First-principles data

When trigonal Au7 In3 (P3̄c1, no. 165) is calculated with vdW-DF3-opt2, the density of states within about 0.4 eV of the Fermi level is 0.259 states/eV per atom.
We ran r2SCAN+SOC on the point defect S(P) (site 2 of 2) in rhombohedral ZrP (zirconium monophosphide) (R3m, no. 160) (1 of 14 replaced) and found that its density of states within about 0.4 eV of the Fermi level is 0.308 states/eV per atom.
When the point defect As(P) in hexagonal C2 Cr4 Ge1 P1 (P6̄m2, no. 187) (1 of 4 replaced) is calculated with DFT-PBEsol (remark: doubtful), the density of states within about 0.4 eV of the Fermi level is 0.921 states/eV per atom, the spin polarisation near the Fermi level is 9.50 %, the net spin moment of the cell is 5.532 μB and the largest spin moment on one atom is 0.575 μB.
When orthorhombic As1 Si2 Zr5 (Fmmm, no. 69) is calculated with DFT-r2SCAN, the density of states within about 0.4 eV of the Fermi level is 0.775 states/eV per atom.
When the point defect V(Pt)⁰ (site 2 of 3) in trigonal Mg3 Pt2 Rh1 (P3̄m1, no. 164) (48-site supercell) is calculated with r2SCAN+SOC, the density of states within about 0.4 eV of the Fermi level is 0.264 states/eV per atom.
We ran DFT-HSE06 on tetragonal Sc1 Te1 Y1 (P4/nmm, no. 129) and found that its density of states within about 0.4 eV of the Fermi level is 0.670 states/eV per atom.
We ran DFT-PBEsol on tetragonal ordered Fe₃Ga₀.₅Al₀.₅ (P4/mmm, no. 123) and found that its density of states within about 0.4 eV of the Fermi level is 0.708 states/eV per atom, its spin polarisation near the Fermi level is -16.91 %, its shear modulus (Hill average) is 62.72 GPa, its Young's modulus (Hill average) is 168.9 GPa, its elastic constant C11 is 205.2 GPa and its elastic constant C12 is 173.3 GPa.
We ran DFT-HSE06 on monoclinic In5 S2 Se1 Te2 (C2/m, no. 12) and found that its density of states within about 0.4 eV of the Fermi level is 0.344 states/eV per atom.
When monoclinic C1 Hf2 In1 Ti1 (P2/m, no. 10) is calculated with DFT-PBEsol (remark: doubtful: it relaxed to a cell whose proportions differ from the given one's by over 8%), the density of states within about 0.4 eV of the Fermi level is 0.644 states/eV per atom.
When the point defect V(Pt)⁰ (site 1 of 4) in tetragonal Pt9 Sc2 Zn1 (P4/mmm, no. 123) (24-site supercell) is calculated with DFT-r2SCAN, the density of states within about 0.4 eV of the Fermi level is 0.685 states/eV per atom.
When orthorhombic C1 Sc4 Se3 (Cmmm, no. 65) is calculated with v2-sregTM, the density of states within about 0.4 eV of the Fermi level is 0.365 states/eV per atom.
When tetragonal P1 Pt5 Tl1 (P4/mmm, no. 123) is calculated with DFT-PBEsol, the density of states within about 0.4 eV of the Fermi level is 0.256 states/eV per atom.
We ran r2SCAN+rVV10 on Sn substituting for Fe in cubic perovskite SrFeO3 (Pm-3m) (1 in 7) and found that its density of states within about 0.4 eV of the Fermi level is 0.122 states/eV per atom, its spin polarisation near the Fermi level is 17.53 %, its net spin moment of the cell is 24 μB and its largest spin moment on one atom is 3.305 μB.
When orthorhombic ordered Mo₀.₂₅W₀.₇₅Pt (Fmm2, no. 42) is calculated with BLYP, the density of states within about 0.4 eV of the Fermi level is 0.640 states/eV per atom.
When orthorhombic ordered BaIn₂.₅Ga₁.₅ (C222, no. 21) is calculated with vdW-DF2, the density of states within about 0.4 eV of the Fermi level is 0.325 states/eV per atom.
When orthorhombic Ca1 Cu2 O3 (Pmmn, no. 59) is calculated with DFT (LDA), the density of states within about 0.4 eV of the Fermi level is 0.277 states/eV per atom.